- unsupported (001) nanosheet comprising 6 cationic layers of t-HfO$_{2}$ (P42/nmc), indexed on a 3.6 × 3.6 × 5.2 Å cell, 2×1 cell, bare: PBEsol on r2SCAN+rVV10 geometries (remark: not checked against measurements; it may have no barrier to the lower form; only metastable) surface energy (mean of both faces) 1.44 J/m2, energy above the bulk monoclinic (P21/c) polymorph 516.0 meV per cation, absolute vacuum-level difference between the two surfaces 0.00 eV
- slab model of the orthorhombic Pca21 Hf$_{0.5}$Zr$_{0.5}$O$_{2}$ (110) surface (free-standing, 8 cation layers), polar axis c, Hf and Zr in alternate planes, with 1 × (O replaced by 2 F) on each face per 37 Å² cell: PBEsol on r2SCAN+rVV10 geometries (remark: not checked against measurements) surface energy (mean of both faces, relative to the crystal and free HF and H2O at 0 K) 0.34 J/m2, total energy referenced to the monoclinic (P21/c) bulk crystal and isolated HF and H$_{2}$O at T = 0 K 152.0 meV per cation, parent bulk phase energy with the monoclinic (P21/c) bulk set to zero 55.8 meV per cation, substitution energy per O replaced with 2 F, relative to the clean slab, with HF as reactant and H$_{2}$O as by-product (negative if exothermic) -2.886 eV, absolute vacuum-level difference between the two surfaces 0.00 eV
- slab model of the orthorhombic Pca21 ZrO$_{2}$ (011) surface (free-standing, 8 cation layers), polar axis c, with 1 × (F⁻ added on the positive face and O replaced by F on the negative face) per 38 Å² cell: LDA on r2SCAN+rVV10 geometries (remark: not checked against measurements) surface energy (mean of both faces, relative to the crystal and free HF and H2O at 0 K) 1.03 J/m2, total energy referenced to the monoclinic (P21/c) bulk crystal and isolated HF and H$_{2}$O at T = 0 K 344.5 meV per cation, parent bulk phase energy with the monoclinic (P21/c) bulk set to zero 40.1 meV per cation, vacuum level offset ΔE$_{vac}$ (positive polar face minus negative polar face) 1.81 eV